Calculated properties

Calculations on LaI₄ in P-1 with DD-RSH-CAM yield a theoretical band gap energy E_g from DD-RSH-CAM of 2.68 eV.